[r²SCAN] Sr3SiCl2 (C2/m): theoretical widest gap near the Fermi level = 0.213 eV, theoretical gap between filled and empty levels = 0.213 eV